DFT results

Compound; Symmetry; Theory; Formation energy from the elements [eV per atom]
Ta₅MoC₆; C2/m; SevenNet-0 (machine-learned potential); -0.5